Calculated properties

According to DFT-PBEsol, the Cl(Se) defect (site 4 of 4) in HfSe₄Zr [P3̄m1, trigonal] (sublattice concentration 1/24) (remark: doubtful: it includes the strain energy of another functional's geometry) has a substitution energy of -0.50 eV. At the revPBE level, the Sb(S) defect in a sheet of Ge₄SSe₃ (sublattice concentration 1/4) (remark: doubtful: it includes the strain energy of another functional's geometry) shows a substitution energy of 1.54 eV. At the DFT-PBE level, the Al(Si) defect in GeMg₂O₆Si [R3, rhombohedral] (sublattice concentration 1/4) shows a substitution energy of 1.71 eV. At the DFT (LDA) level, N substituting for O (4-fold site) in Ba2SrSn3O9 [P-3m1] (1 in 18) shows a substitution energy of 5.25 eV.